Calculated properties

Within r2SCAN, tetragonal In4AlAs5(100) surface in #119 (8.5 Å film) (remark: doubtful: it includes the strain energy of another functional's geometry) is found to have a surface energy of 0.6 J/m². Within r²SCAN+rVV10, the (111) surface of PdRu3 in Pm-3m (17.5 Å film) is found to have a surface energy of 2.6 J/m². Within PET-OMat-S (machine-learned potential), CuPt-ordered InGaAs2(11-20) surface (8.3 Å film) is found to have a surface energy of 0.4 J/m². orthorhombic HfZrO4(010) surface in #59 (8.9 Å film) was studied in PBEsol, where its surface energy equals 1.6 J/m². cubic Na3Bi(110) surface (16.1 Å film) was studied in SevenNet-l3i5+D3(BJ) (machine-learned potential), where its surface energy equals 0.4 J/m². cubic AuBi2(111) surface in #225 (8.2 Å film) was studied in PW91 (remark: doubtful: it includes the strain energy of another functional's geometry), where its surface energy equals 0.4 J/m². tetragonal NiCuAl2(110) surface in #123 (8.2 Å film) was studied in PBEsol (remark: doubtful: it includes the strain energy of another functional's geometry), where its surface energy equals 1.7 J/m². Within r²SCAN+rVV10, orthorhombic Y3Ru(100) surface in #62 (3.6 Å film) (remark: doubtful: it includes the strain energy of another functional's geometry) is found to have a surface energy of 1.2 J/m². Within PBEsol, orthorhombic TaWMoP3(010) surface in #38 (8.1 Å film) is found to have a surface energy of 2.7 J/m². The (100) surface of PdNi5 in C2/m (15.1 Å film) was studied in MACE-MPA-0 (machine-learned potential), where its surface energy equals 2.5 J/m². The (010) surface of SnHfS3 in Pnma (3.7 Å film) was studied in PBEsol, where its surface energy equals 0.4 J/m². The (010) surface of VTaNbC3 in Imm2 (8.8 Å film) was studied in PBE, where its surface energy equals 1.3 J/m². Within MACE-MPA-0 (machine-learned potential), the (111) surface of GdPt3 in Pm-3m (7.1 Å film) is found to have a surface energy of 1.4 J/m². Within PBE, monoclinic VCo2NiSi2(010) surface in #11 (7.1 Å film) (remark: doubtful: it includes the strain energy of another functional's geometry) is found to have a surface energy of 2.5 J/m². rhombohedral CSi3(11-20) surface in #160 (8.2 Å film) was studied in Tersoff (force field), where its surface energy equals 0.9 J/m². Within LDA, tetragonal InAlN2(110) surface in #122 (10.0 Å film) (remark: doubtful: it includes the strain energy of another functional's geometry) is found to have a surface energy of 2.1 J/m². Within PBE, the (11-20) surface of PdNi in P-6m2 (6.8 Å film) is found to have a surface energy of 1.6 J/m². Within PBEsol, orthorhombic Pb2ZrTiO6(010) surface in #38 (8.0 Å film) is found to have a surface energy of 0.8 J/m². full-Heusler TiRu2Al(110) surface (12.8 Å film) was studied in PBEsol, where its surface energy equals 2.6 J/m². Within EAM (force field), orthorhombic TiMo(100) surface in #65 (6.4 Å film) is found to have a surface energy of 2.0 J/m². The (110) surface of MoReS2Te2 in Imm2 (15.3 Å film) was studied in PET-MAD-S 1.6 (machine-learned potential), where its surface energy equals 0.6 J/m². orthorhombic Ru2Rh(001) surface in #63 (6.4 Å film) was studied in optB88-vdW (remark: doubtful: it includes the strain energy of another functional's geometry), where its surface energy equals 2.7 J/m². trigonal Al3PAs2(11-20) surface in #156 (9.9 Å film) was studied in r²SCAN+D3(BJ) (remark: doubtful: it includes the strain energy of another functional's geometry), where its surface energy equals 1.0 J/m². monoclinic GeSi2N4(010) surface in #11 (7.4 Å film) was studied in LDA, where its surface energy equals 2.8 J/m². Within PET-MAD-S 1.6 (machine-learned potential), monoclinic NbW(001) surface in #11 (21.2 Å film) is found to have a surface energy of 2.9 J/m². zincblende CuCl(110) surface (7.5 Å film) was studied in LDA (remark: doubtful: it includes the strain energy of another functional's geometry), where its surface energy equals 0.2 J/m². The (001) surface of SrI2 in Pnma (4.3 Å film) was studied in PBE, where its surface energy equals 0.2 J/m². Within PBEsol, the (110) surface of MoGeSi in I4mm (11.5 Å film) is found to have a surface energy of 2.2 J/m². tetragonal SnPbSeTe(100) surface in #129 (8.8 Å film) was studied in PBEsol, where its surface energy equals 0.3 J/m². hexagonal TaW2C3(11-20) surface in #187 (4.4 Å film) was studied in PET-OMat-S (machine-learned potential), where its surface energy equals 3.3 J/m². rhombohedral NiAl(11-20) surface in #166 (5.4 Å film) was studied in PBE (remark: doubtful: it includes the strain energy of another functional's geometry), where its surface energy equals 1.7 J/m². Within PET-OMat-S (machine-learned potential), the (11-20) surface of α-GeTe in R3m (16.9 Å film) is found to have a surface energy of 0.3 J/m².